The Mg_Si-V_C complex in 4H-silicon carbide (P63mc) (4H polytype, charge state -1, point group Cs) was studied in r2SCAN, where its mean distance from Mg to 3 C neighbours (for the defect's Mg) equals 2.103 Å and its net spin moment equals 1 μB.